formula	space group	functional	enthalpy of formation [eV per atom]
MgZnO₂	P3m1	hybrid DFT (HSE06)	-2.13
Y₃NTe₃	P2₁/c	hybrid DFT (HSE06)	-1.73